DFT results

- amorphous InGaZnO4 of low density (4.75 g/cm³), O atom (bonded to 2 In and 1 Ga at 1.86 to 2.16 Å), defect-free, quenched sample 8: r2SCAN with semicore states (remark: such values missed their lab check; a learned potential made the glass) ¹⁷O quadrupole coupling C_Q (eQV_zz/h) 4.78 MHz